{"formula": "Ca2AuIn", "sg": "P4/mmm", "xc": "DFT-HSE06", "remark": "doubtful: it relaxed to a cell whose proportions differ from the given one's by over 8%", "bulk modulus B [GPa]": 40}
{"formula": "CsInMo2O8", "sg": "P-3m1", "xc": "HSE06+BSE", "binding energy E_b of the lowest-energy direct exciton [eV]": 2.521, "optical gap (lowest bright exciton) [eV]": 3.973, "RI at 589 nm (incl. excitons)": 1.785}
{"formula": "LaNiO2", "sg": "P4/mmm", "case": "-2% biaxial strain in the (100) plane", "xc": "SevenNet-0 (machine-learned potential)", "volume [Å^3/atom]": 13.1}
{"formula": "CaAg2Ge", "sg": "R-3m", "xc": "DFT (LDA)", "volume [Å^3/atom]": 19.9}
{"formula": "MAX-phase Ta2GaC", "case": "+2.4% uniaxial strain along [1-100], other dimensions held", "xc": "DFT-r2SCAN", "mean density of states in a window of roughly ±0.2 eV centred on E_F [states/eV per atom]": 0.387, "strain energy [meV atom⁻¹]": 8.516, "tension-positive uniaxial stress [GPa]": 7.702}
{"formula": "LaFeSb2", "sg": "P4/nmm", "xc": "r2SCAN+rVV10", "remark": "not the ground state; doubtful", "computed VBM–CBM gap [eV]": 0.00}
{"formula": "ordered InP0.6Sb0.4", "sg": "I-4m2", "xc": "mTASK", "hole conductivity effective mass (directional harmonic mean) [m_e]": 0.127}
{"formula": "Cs2PtF6 (cesium hexafluoroplatinate(IV))", "sg": "Fm-3m", "xc": "vdW-DF2", "computed VBM–CBM gap [eV]": 2.44}
{"formula": "ZrNi2In3", "sg": "P6/mmm", "xc": "DFT-r2SCAN", "mean density of states in a window of roughly ±0.2 eV centred on E_F [states/eV per atom]": 0.500, "orientationally averaged unscreened plasma frequency [eV]": 4.077, "intraband plasma energy for polarisation parallel to the basal plane [eV]": 4.110, "bare c-axis plasma frequency ω_p,c [eV]": 4.011, "direction-averaged ρλ [10⁻¹⁶ Ω m²]": 15.23, "(ρλ)_ab [10⁻¹⁶ Ω m²]": 14.44}
{"formula": "Ba3Sc4O9", "sg": "R-3", "xc": "r2SCAN+rVV10", "formation energy [eV/atom]": -3.60}
{"formula": "MgHg4S3Te2", "sg": "R3m", "xc": "DFT-PBEsol", "formation energy [eV/atom]": -0.27}
{"formula": "HfGe2 (hafnium digermanide)", "sg": "Fddd", "case": "on the lattice of TiGe2", "lab value": "unstrained HfGe2 (Cmcm): band gap 0 eV (a metal, no gap)", "xc": "rev-vdW-DF2", "computed VBM–CBM gap [eV]": 0.00}